Computed values

1. Li2TeF6 in P-31m, #162: hybrid DFT (HSE06) volume 11.6 Å³ per atom
2. Hf2ZrPt3Ni3Zn3 in Imm2: SG4 volume 14.9 Å³ per atom